Benchmark for RbF (Fm-3m)

### Longitudinal speed of sound
| source | value | notes |
|---|---|---|
| MACE-MPA-0+D3(BJ) (machine-learned potential) | 3.37 km/s | calculated |
| SCAN | 3.626 km/s | calculated |
| PBE+D4 | 3.459 km/s | calculated |
| DFT-LDA | 3.772 km/s | calculated |
| lab | 3.42 km/s | rock salt, polycrystal |

### Debye temperature
| source | value | notes |
|---|---|---|
| MACE-MPA-0+D3(BJ) (machine-learned potential) | 219.9 K | calculated |
| DFT-LDA | 240.6 K | calculated |
| PBE+D4 | 222.7 K | calculated |
| SCAN | 229 K | calculated |
| lab | 221 K | rocksalt, calorimetric, low-temperature limit |
| lab | 212 K | NaCl structure, 298 K, from elastic constants, from room-temperature elastic constants |
| lab | 228 K | - |

### C44
| source | value | notes |
|---|---|---|
| MACE-MPA-0+D3(BJ) (machine-learned potential) | 9.13 GPa | calculated |
| PBE+D4 | 10.21 GPa | calculated |
| DFT-LDA | 9.97 GPa | calculated |
| SCAN | 9.18 GPa | calculated |
| lab | 9.25 GPa | NaCl structure, single crystal, 298 K, adiabatic, ultrasonic |
| lab | 9.6 GPa | rocksalt, low-temperature limit |

### Density
| source | value | notes |
|---|---|---|
| DFT-LDA | 4.247 g/cm³ | calculated |
| lab | 3.86 g/cm³ | halite type |
| lab | 3.843 g/cm³ | rock salt, 300 K, X-ray density |

### Formation energy
| source | value | notes |
|---|---|---|
| SevenNet-0 (machine-learned potential) | -2.652 eV/atom | calculated |
| DFT-LDA | -2.847 eV/atom | calculated |
| PBE+D3(BJ) | -2.756 eV/atom | calculated |
| lab | -549 kJ/mol, or -2.85 eV/atom | formation enthalpy, 298 K |
| lab | -131.9 kcal/mol, or -2.86 eV/atom | formation enthalpy, 298 K |
| lab | -557.7 kJ/mol, or -2.89 eV/atom | formation enthalpy, 298 K |

### Electronic dielectric constant
| source | value | notes |
|---|---|---|
| DFT-LDA | 2.229 | calculated |
| GGA-PBE | 2.185 | calculated |
| lab | 1.93 | square of refractive index |